DFT results

Formula & System & Functional & Remark & Base-10 logarithm of the desorption rate constant in s⁻¹ at 200 °C & Base-10 logarithm of the desorption rate constant in s⁻¹ at 300 °C & Base-10 logarithm of the desorption rate constant in s⁻¹ at 400 °C \\
\hline
Ni(Me-amd)2 adsorbed on Al-terminated Ni2Al3(10-11) & Me-amd: N,N'-dimethylacetamidinate & detailed balance with unit sticking on r²SCAN+rVV10//rev-vdW-DF2 & the same calculation in rev-vdW-DF2 missed its lab check on binding energies; some starts fell apart, so it may be short-lived & -37.6 & -27.3 & -20.0 \\
Al(C$_{2}$H$_{5}$)$_{2}$Cl on Al/Cu-terminated η2-CuAl(001) (axis setting b < c < a) & - & detailed balance with unit sticking on r²SCAN+rVV10//rev-vdW-DF2 & the same calculation in rev-vdW-DF2 missed its lab check on binding energies & -2.9 & 0.7 & 3.2 \\
C$_{2}$H$_{2}$ on Rh(100) & - & detailed balance with unit sticking on optB88-vdW//rev-vdW-DF2 & the same calculation in rev-vdW-DF2 missed its lab check on binding energies & -16.8 & -10.9 & -6.8 \\
atomic Br adsorbed on Al-terminated D023-ZrAl3(110) & - & detailed balance with unit sticking on optB88-vdW//rev-vdW-DF2 & the same calculation in rev-vdW-DF2 missed its lab check on binding energies & -24.1 & -17.5 & -12.8 \\
CH2CHNCCH2 adsorbed on Co/Si-terminated CoSi2(110) & - & detailed balance with unit sticking on RPBE//rev-vdW-DF2 & the same calculation in rev-vdW-DF2 missed its lab check on binding energies; the surface itself rearranges & 4.7 & 7.5 & 9.4 \\
AlH(CH$_{3}$)Cl on Al-terminated NiAl(100) & - & detailed balance with unit sticking on r²SCAN+rVV10//rev-vdW-DF2 & the same calculation in rev-vdW-DF2 missed its lab check on binding energies & -11.3 & -6.3 & -2.9 \\
CH$_{3}$C(CH$_{2}$)OH on Ir(100) & - & detailed balance with unit sticking on rev-vdW-DF2 & this method missed its lab check on binding energies & -0.7 & 2.6 & 4.9 \\
SiHBr3 adsorbed on Si-terminated ZrSi2(021) (axes c < a < b) & - & detailed balance with unit sticking on r²SCAN+rVV10//rev-vdW-DF2 & the same calculation in rev-vdW-DF2 missed its lab check on binding energies & 12.0 & 12.7 & 13.2 \\
C$_{2}$H$_{4}$(ads) on RuAl(110) with Al/Ru termination & - & detailed balance with unit sticking on RPBE//rev-vdW-DF2 & the same calculation in rev-vdW-DF2 missed its lab check on binding energies & 10.2 & 11.3 & 12.0 \\
CH2CCHNH2 adsorbed on Al/Cu-terminated θ-CuAl2(101) & - & detailed balance with unit sticking on RPBE//rev-vdW-DF2 & the same calculation in rev-vdW-DF2 missed its lab check on binding energies & 7.8 & 9.7 & 11.1 \\